| Crystal | Space group | Case | Theory | Remark | Result |
|---|---|---|---|---|---|
| trigonal MnNi2O3 | #164 | same cell size and shape as CuNi2O3 | DFT (LDA) | - | electronic DOS in a window of about ±0.2 eV centered on the Fermi energy 0.911 states/eV per atom; spin polarization ratio near the Fermi energy -25.74 %; largest atomic spin magnetic moment 3.802 μB |
| WN | P63/mmc | - | DFT (PBEsol) | - | electronic DOS in a window of about ±0.2 eV centered on the Fermi energy 0.388 states/eV per atom; average vF 8.226 10⁵ m/s |
| Zn3As2 | Pn-3m | at 6 GPa | RPBE | doubtful: the pseudopotential, basis or grid may have caused an error | electronic DOS in a window of about ±0.2 eV centered on the Fermi energy 0.115 states/eV per atom |
| monoclinic FeCoB2 | #11 | - | DFT (PBEsol) | - | electronic DOS in a window of about ±0.2 eV centered on the Fermi energy 0.653 states/eV per atom; spin polarization ratio near the Fermi energy -68.07 %; largest atomic spin magnetic moment 1.069 μB |
| monoclinic Co2Al5 | #12 | - | DFT (LDA) | - | electronic DOS in a window of about ±0.2 eV centered on the Fermi energy 0.409 states/eV per atom |
| rhombohedral CuMgSe2 | #160 | - | PBE+D3(BJ) | - | electronic DOS in a window of about ±0.2 eV centered on the Fermi energy 0.592 states/eV per atom; average vF 3.558 10⁵ m/s |
| cubic Mn3IrN | #221 | - | LAK | doubtful | electronic DOS in a window of about ±0.2 eV centered on the Fermi energy 1.260 states/eV per atom |
| CrSe2 | - | two-dimensional crystal, uniaxial strain of +2% in the sheet plane, transverse to the shortest primitive vector | LDA (VWN) | - | electronic DOS in a window of about ±0.2 eV centered on the Fermi energy 0.866 states/eV per atom; spin polarization ratio near the Fermi energy 88.35 %; largest atomic spin magnetic moment 2.315 μB |
| WMoGeSi3 | P4mm | -1% biaxial strain in the (001) plane | DFT (LDA) | - | electronic DOS in a window of about ±0.2 eV centered on the Fermi energy 0.129 states/eV per atom; strain energy Es 4.392 meV/atom; average in-plane normal stress (+ tensile, − compressive) -5.151 GPa |
| Ba2HfTaO6 | P4/mmm | - | DFT (PBEsol) | doubtful: the k-mesh, or the interpolation on it, may be too coarse | electronic DOS in a window of about ±0.2 eV centered on the Fermi energy 0.198 states/eV per atom |
| tetragonal LaFeO2S | #123 | - | RPBE | - | electronic DOS in a window of about ±0.2 eV centered on the Fermi energy 0.542 states/eV per atom; spin polarization ratio near the Fermi energy -57.05 %; largest atomic spin magnetic moment 2.733 μB |
| SnSi2CGe2 | Imm2 | - | DFT (LDA) | - | electronic DOS in a window of about ±0.2 eV centered on the Fermi energy 0.021 states/eV per atom |
| B2 TiRu | #221 | (110) plane strained biaxially by +1.6%, remaining dimensions unchanged | DFT (PBEsol) | - | electronic DOS in a window of about ±0.2 eV centered on the Fermi energy 0.270 states/eV per atom; average vF 6.356 10⁵ m/s; strain energy Es 11.61 meV/atom; average in-plane normal stress (+ tensile, − compressive) 7.862 GPa |
| trigonal HfZrVN3 | #156 | -1.6% equibiaxial strain in (0001) | DFT (r2SCAN) | doubtful | electronic DOS in a window of about ±0.2 eV centered on the Fermi energy 0.473 states/eV per atom; strain energy Es 7.535 meV/atom; average in-plane normal stress (+ tensile, − compressive) -7.163 GPa |
| body-centered cubic Al | - | - | DFT (PBEsol) | - | electronic DOS in a window of about ±0.2 eV centered on the Fermi energy 0.428 states/eV per atom; average vF 16.08 10⁵ m/s |
| orthorhombic Fe2PtNi | #47 | - | DFT (LDA) | - | electronic DOS in a window of about ±0.2 eV centered on the Fermi energy 0.831 states/eV per atom; average vF 3.075 10⁵ m/s; spin polarization ratio near the Fermi energy -7.82 %; largest atomic spin magnetic moment 2.497 μB |
| trigonal ZrMoN2 | #164 | -4.5% equibiaxial strain in (0001) | DFT (PBEsol) | - | electronic DOS in a window of about ±0.2 eV centered on the Fermi energy 0.270 states/eV per atom |
| orthorhombic NbVO4 | #65 | - | DFT (PBE) | - | electronic DOS in a window of about ±0.2 eV centered on the Fermi energy 0.557 states/eV per atom; spin polarization ratio near the Fermi energy 84.66 %; largest atomic spin magnetic moment 1.595 μB |
| zinc blende HfN | - | - | DFT (LDA) | - | electronic DOS in a window of about ±0.2 eV centered on the Fermi energy 0.320 states/eV per atom; average vF 7.387 10⁵ m/s |
| anti-CdI2-type Ti2O | - | -3% equibiaxial strain in (0001) | GFN1-xTB (tight binding) | - | electronic DOS in a window of about ±0.2 eV centered on the Fermi energy 2.035 states/eV per atom; average vF 0.772 10⁵ m/s; strain energy Es 21.04 meV/atom; average in-plane normal stress (+ tensile, − compressive) -9.255 GPa |
| tetragonal InGaSeTe | #123 | - | DFT (LDA) | - | electronic DOS in a window of about ±0.2 eV centered on the Fermi energy 0.371 states/eV per atom; average vF 8.478 10⁵ m/s |
| Ba2RuVO6 | P4/mmm | +2% uniaxial strain along [110] | DFT (PBE) | - | electronic DOS in a window of about ±0.2 eV centered on the Fermi energy 0.336 states/eV per atom; largest atomic spin magnetic moment 0.985 μB; strain energy Es 3.727 meV/atom; longitudinal stress in uniaxial tension (+) or compression (−) 4.705 GPa |
| zinc-blende NbN | F-43m | - | DFT (PBEsol) | - | electronic DOS in a window of about ±0.2 eV centered on the Fermi energy 0.699 states/eV per atom; average vF 3.663 10⁵ m/s |
| WMoP2I2 | P-6m2 | at 6 GPa | DFT (LDA) | - | electronic DOS in a window of about ±0.2 eV centered on the Fermi energy 0.481 states/eV per atom |